formula	case	theory	remark	mean anion displacement relative to the cations [Å]	effective charge of an anion over its travel [e]
polar o-phase ZrO2 (Pca21, No. 29) with S at an anion-site fraction of 6.25%	Zr32O60S4 simulation cell under stress-free conditions, homogeneous 180° switching through the Pbcm structure with oxygen crossing the metal-atom planes	r2SCAN+rVV10	-	0.544	-2.06
wurtzite AlN alloyed with In and Gd at 8.33% and 8.33% of the cation sites, respectively	fully relaxed, one Al40In4Gd4N48 SQS, uniform switching through the layered hexagonal (P6_3/mmc) structure	r2SCAN+rVV10	-	1.195	-2.97
In-substituted polar orthorhombic ZrO2 with In on 6.25% of cation sites and 1.56% of the O sites vacant to compensate it	(001)-oriented film at -2% epitaxial strain, biaxial, one Zr30In2O63 special quasirandom structure, uniform switching in which polar layers become spacers and vice versa	r2SCAN+rVV10	-	0.570	-2.04
w-Zn0.67Mg0.33O containing uncompensated V_O at 4.17% of the O sites	fully relaxed, one Zn32Mg16O46 SQS, uniform switching through the layered hexagonal (P6_3/mmc) structure	r2SCAN+rVV10	-	1.183	-2.10
polar orthorhombic (Pca21) Hf0.5Zr0.5O2 with Ba on 3.12% of the cation sites and compensating vacancies on 1.56% of the O sites	(001) film at +2% biaxial strain, one quasi-random Zr16Hf15BaO63 cell, uniform polarization reversal with the polar and spacer layers swapping roles	r2SCAN+rVV10	-	0.488	-1.87
polar orthorhombic (Pca21) ZrO2 with Lu on 6.25% of the cation sites and compensating vacancies on 1.56% of the O sites	(001) film at -2% biaxial strain, one quasi-random Zr30Lu2O63 cell, uniform polarization reversal with the polar and spacer layers swapping roles	r2SCAN+rVV10	-	0.558	-2.05
Ti-substituted Pca2₁ ZrO2, 12.5% of cation sites	(111) thin film, in-plane biaxial strain -2%, one Zr28Ti4O64 quasirandom supercell, homogeneous ferroelectric switching with the path passing through the tetragonal polymorph	r2SCAN+rVV10	the tetragonal structure is distorted	0.595	-1.99
polar orthorhombic (Pca21) HfO2 with Ca on 6.25% of the cation sites and Nb on 12.5% of the cation sites	mechanically free, single SQS configuration Hf26Nb4Ca2O64, uniform polarization flip, spacer layers turn polar and polar layers turn into spacers	r2SCAN+rVV10	-	0.558	-1.98
polar orthorhombic (Pca21) Hf0.5Zr0.5O2 with Ge on 3.12% of the cation sites and Ti on 3.12% of the cation sites	zero stress, single Hf15Zr15GeTiO64 SQS, homogeneous polarization switching via the tetragonal phase	r2SCAN+rVV10	-	0.527	-1.95